DFT results

Formula  Case  Method  Remark  Transition-state Bader charge of the reacting oxygen atom [e]  Transition-state Bader charge of the reacting silicon atom [e]
OH-functionalized amorphous SiO$_2$ (4.1 groups/nm²)  reaction O-H* + SiH2(NEt2)2 → O-SiH(NEt2)2* + H2 (first ligand exchange), cell area 1.45 nm²  r²SCAN+rVV10  one patch of a glass that a learned potential made; charges from the smooth valence density  -1.53  2.95